Computed values

According to r²SCAN, a phosphorus interstitial defect (P(i)) in trimolybdenum silicide (Mo3Si) (Pm-3n) (alternative low-energy configuration, P coordinated to 1 Si and 5 Mo, 1.42 Å from the closest Si site of the defect-free lattice) (remark: rough, from a coarse k-mesh) has a relaxation volume of 19.8 Å^3.

According to ωB97M-V/SMD//B3LYP-D4, the aqueous cleavage of the Ta-O bond of TaO(OH)2-OTaO(OH)2 (a cluster model of Ta2O5) by H2PO4⁻ (3 further explicit waters, etchant at 1 mol/L, a path on which the metal first binds the new group) (remark: this method missed its lab check; the change with temperature is unreliable; the metal has fewer neighbors than in many solids, so may react far more easily than its film; the metal may hold too few waters; ωB97M-V's barriers on metals are below measured ones; forms with a further bridge, which can be much lower, were left out) has a Gibbs free energy of activation ΔG‡ at 80 °C for the greatest climb from the reactants or any previously reached minimum (whether or not on the path) of 60.8 kJ/mol, a log10 k (Eyring, per bond, k in s⁻¹, 80 °C, 1 M etchant) of 3.9 and a Gibbs free energy of activation ΔG‡ at 160 °C for the greatest climb from the reactants or any previously reached minimum (whether or not on the path) of 62.0 kJ/mol.